{"formula": "CHF3 adsorbed on hydroxylated monoclinic ZrO2(-111), with 4.5 bridging OH per nm²", "case": "coverage 0.75 per nm², intact", "xc": "RPBE-D3//r²SCAN+rVV10", "remark": "not checked against measurements", "Ead (negative values indicate attraction to the surface) [eV]": -0.37}
{"formula": "1,3-dimethylimidazol-2-ylidene adsorbed on dried amorphous SiO2, with strained, exposed Si and 1.4 free OH per nm²", "case": "coverage 0.69 per nm², intact", "xc": "HSE06-D3//r²SCAN+rVV10", "remark": "the same calculation in r2SCAN+rVV10 missed its lab check; one small patch, and a learned potential made the glass; the surface is metastable, as it has a lower form", "Ead (negative values indicate attraction to the surface) [eV]": -2.90}